Simulation summary

| compound | system | functional | result |
|---|---|---|---|
| reactant complex of the gas-phase protolysis TaH3Cp2 + CH3CH2OH → TaH2(CH3CH2O)Cp2 + H2 | in the singlet electronic state | ωB97X-D3(BJ) | Ta-H distance (bond that the reaction breaks) 1.76 Å; Ta-H Mayer bond order (bond that the reaction breaks) 0.85; H-O distance (bond that the reaction breaks) 0.97 Å; H-O Mayer bond order (bond that the reaction breaks) 0.90; Ta-O distance (bond that the reaction forms) 3.74 Å; Ta-O Mayer bond order (bond that the reaction forms) 0.00 |
| gas-phase protolysis TaH3Cp2 + N2H4 → TaH2(NH2NH)Cp2 + H2 | - | ωB97X-D3(BJ) | Ta-H distance (reacting bond in the first reactant) 1.77 Å; Ta-H Mayer bond order (reacting bond in the first reactant) 0.92; Hirshfeld charge on the Ta in the first reactant 0.25 e; H-N distance (reacting bond in the second reactant) 1.02 Å; H-N Mayer bond order (reacting bond in the second reactant) 0.99 |
| the gas-phase ligand exchange TaH3Cp2 + Zn(C2H5)2 → TaH2(C2H5)Cp2 + ZnH(C2H5) | - | ωB97X-D3(BJ) | Ta-H distance (reacting bond in the first reactant) 1.77 Å; Ta-H Mayer bond order (reacting bond in the first reactant) 0.92; Hirshfeld charge on the Ta in the first reactant 0.25 e; Zn-C distance (reacting bond in the second reactant) 1.96 Å; Zn-C Mayer bond order (reacting bond in the second reactant) 0.97; Hirshfeld charge on the Zn in the second reactant 0.48 e |